Simulation summary

Within DFT-PBEsol, FeCoNi3 [I4mm] is found to have an average DOS within approximately ±0.2 eV of the Fermi level of 1.138 states/eV per atom, a spin polarization near EF of -66.08 % and a maximum atom-resolved spin moment of 2.512 μ_B.